First-principles data

- Y$_4$SiAs$_2$Se (space group I$\bar{4}$m2): r²SCAN density of states within about 0.4 eV of the Fermi level 0.162 states/eV per atom
- Ca$_3$Cu$_4$Ga$_4$ (space group I$\bar{4}$3m): HISS density of states within about 0.4 eV of the Fermi level 0.343 states/eV per atom
- ZrIrSn (space group Pnma): r²SCAN density of states within about 0.4 eV of the Fermi level 0.477 states/eV per atom
- Mg$_2$FeCu$_7$In$_2$ (space group Pm), long dopant–dopant distance: N12 density of states within about 0.4 eV of the Fermi level 0.568 states/eV per atom, spin polarisation near the Fermi level -25.75 %, net spin moment of the cell 4.34 μB, largest spin moment on one atom 2.238 μB